Computed values

As vacancy near the Al$_{2}$O$_{3}$/cation-terminated In$_{0.5}$Ga$_{0.5}$As(001) interface, 4.9 Å into the In0.5Ga0.5As from interface 1, the upper cation-terminated (001) face of In0.5Ga0.5As against Al2O3, at a site bonded to 2 Ga + 2 In by HSE06 hybrid DFT (remark: one site in one model; one charge is only metastable; the defect moves or rebonds away from this site; includes a wider rearrangement of the stack; this method missed its lab check; includes rebonding) -> vertical transition level relative to the valence band maximum of In$_{0.5}$Ga$_{0.5}$As, q = -2 → -3 1.45 eV, E$_{relax}$ after vertical transition (-2 → -3) 0.34 eV, vertical transition level relative to the valence band maximum of In$_{0.5}$Ga$_{0.5}$As, q = -3 → -2 0.84 eV, E$_{relax}$ after vertical transition (-3 → -2) 0.27 eV, ΔQ (-2/-3) 7.6 amu^½ Å
As vacancy near the pseudomorphic In$_{0.5}$Ga$_{0.5}$As/InP(001) interface, 9.6 Å into the In0.5Ga0.5As from interface 2, at a site bonded to 2 Ga + 2 In by HSE06 hybrid DFT (remark: one site in one model; a metastable level; this method missed its lab check) -> vertical transition level relative to the valence band maximum of In$_{0.5}$Ga$_{0.5}$As, q = +3 → +2 0.53 eV, E$_{relax}$ after vertical transition (+3 → +2) 0.50 eV, ΔQ (+3/+2) 10.0 amu^½ Å